Simulation summary

Crystal & Space group & Case & Method & Remark & Result \\
\hline
cubic BAs & F-43m & +2.4% biaxial strain in the (001) plane, other dimensions held & PET-OMat-S (machine-learned potential) & - & energy difference ΔE with respect to the unstrained lattice 14.94 meV per atom; direction-averaged in-plane stress σ$_{ip}$ (positive for tension) 6.831 GPa \\
periclase (MgO) & - & +2.4% biaxial (001) strain at constant perpendicular cell length & rigid-ion Morse (force field) & - & energy difference ΔE with respect to the unstrained lattice 12.38 meV per atom; direction-averaged in-plane stress σ$_{ip}$ (positive for tension) 8.049 GPa \\
fluorite-type SrCl$_2$ & - & +1% equibiaxial strain in (110) & PBE+D3(BJ) & - & energy difference ΔE with respect to the unstrained lattice 0.965 meV per atom; direction-averaged in-plane stress σ$_{ip}$ (positive for tension) 0.525 GPa \\
TiPbO$_3$ & P4mm & +2.25% biaxial (001) strain at constant perpendicular cell length & PBE & doubtful: it relaxed to a cell whose proportions differ from the given one's by over 8% & energy difference ΔE with respect to the unstrained lattice 10.60 meV per atom; direction-averaged in-plane stress σ$_{ip}$ (positive for tension) 5.059 GPa \\
rhombohedral Al4C3 & R-3m & +2.25% uniaxial strain along [0001] & PBEsol & - & energy difference ΔE with respect to the unstrained lattice 6.158 meV per atom; σ (uniaxial, tension positive) 7.607 GPa \\
B3 ZnO & - & -3% biaxial (111) strain at constant perpendicular cell length & Tersoff (force field) & - & energy difference ΔE with respect to the unstrained lattice 23.14 meV per atom; direction-averaged in-plane stress σ$_{ip}$ (positive for tension) -11.14 GPa \\
ordered Ga$_{0.5}$Al$_{0.5}$N & P4/mmm & uniaxial strain ∥ [001]: -1% & optB88-vdW & - & energy difference ΔE with respect to the unstrained lattice 0.766 meV per atom; σ (uniaxial, tension positive) -2.660 GPa \\
CsCl-type AgSc & - & uniaxial strain ∥ [001]: +3% & PET-OMAD-S (machine-learned potential) & - & energy difference ΔE with respect to the unstrained lattice 2.287 meV per atom; σ (uniaxial, tension positive) 1.249 GPa \\
AlB$_2$N$_3$ & I-4m2 & +0.8% equibiaxial strain in (001) & MACE-MPA-0+D3(BJ) (machine-learned potential) & - & energy difference ΔE with respect to the unstrained lattice 1.433 meV per atom; direction-averaged in-plane stress σ$_{ip}$ (positive for tension) 3.964 GPa \\
ordered Ge$_{0.25}$Si$_{0.75}$ & P3m1 & -2% equibiaxial strain in (0001) & r2SCAN & - & energy difference ΔE with respect to the unstrained lattice 12.47 meV per atom; direction-averaged in-plane stress σ$_{ip}$ (positive for tension) -4.945 GPa \\
B$_2$NAs & P-4m2 & -1% equibiaxial strain in (001) & LDA & - & energy difference ΔE with respect to the unstrained lattice 2.746 meV per atom; direction-averaged in-plane stress σ$_{ip}$ (positive for tension) -4.836 GPa \\
ordered ZnS$_{0.5}$Te$_{0.5}$ & R3m & +1.5% equibiaxial strain in (0001) & PBE+D3(BJ) & - & energy difference ΔE with respect to the unstrained lattice 3.301 meV per atom; direction-averaged in-plane stress σ$_{ip}$ (positive for tension) 1.682 GPa \\